Computed values

We ran MACE-MPA-0 (machine-learned potential) on PdPt5Ga2 (I4/mmm) (remark: doubtful: the cell and its end members may not have kept one structure) and found that its energy of mixing from Pt3Ga and Pd3Ga in the Pm-3m structure is -6.511 meV/atom.